Simulation summary

[LAK on r2SCAN geometries] low-density a-InGaZnO4 (ρ = 4.75 g/cm³), O atom (bonded to 2 In, 1 Ga and 1 Zn; 1.93 Å from the defect) at interstitial H (charge -1; as a hydroxyl; nearest metals Zn at 2.3 Å, In at 2.6 Å, In at 2.7 Å, In at 2.8 Å and Ga at 2.9 Å) (remark: such values missed their lab check; a learned potential made the glass; metals trap two of the electrons, and in HSE06 such forms are almost never as stable as charge +1; includes a lasting rearrangement of the glass): ¹⁷O QCC (C_Q) = 2.41 MHz